According to HSE06 on r2SCAN geometries, an O atom (bonded to 2 Ga and 1 Zn at 1.81 to 1.92 Å) in a-InGaZnO4 (cooling rate 3 K/ps) (pristine structure from quench run 4) (remark: such values missed their lab check; a learned potential made the glass) has a quadrupole coupling C_Q of ¹⁷O of 5.96 MHz.